{"compound": "CdI2-type silicon(IV) sulfide", "method": "HSE06+D3(BJ)", "calculated lowest direct bandgap [eV]": 2.881}